First-principles data

Zr2TiGe (Cmcm) was studied in r²SCAN, where its calculated density equals 6.616 g/cc, its avg. NN distance rNN equals 2.881 Å, its lattice parameter a equals 6.176 Å, its unit-cell parameter b equals 10.20 Å, its c lattice constant equals 4.826 Å and its mean bond length between the Zr site and its 12 nearest neighbours equals 3.011 Å.
Within GGA-PBEsol, Ce2FeO4 (I4/mmm) is found to have a calculated density of 7.729 g/cc, an avg. NN distance rNN of 2.072 Å, a lattice parameter a of 3.740 Å, a c lattice constant of 12.29 Å and a mean bond length between the Ce site and its 9 nearest neighbours of 2.568 Å.
A15 Ti3Sb was studied in r²SCAN, where its calculated density equals 6.234 g/cc, its avg. NN distance rNN equals 2.682 Å, its lattice parameter a equals 5.209 Å and its mean bond length between the Ti site and its 14 nearest neighbours equals 3.027 Å. As measured, Ti3Sb (Pm-3n) has a = 5.219 Å (Cr3Si type (A15)).
Within r²SCAN, cubic Ca6Bi2O (Fm-3m, No. 225) is found to have a calculated density of 4.538 g/cc, an avg. NN distance rNN of 2.670 Å, a lattice parameter a of 9.957 Å and a mean bond length between the Bi site and its 12 nearest neighbours of 3.521 Å.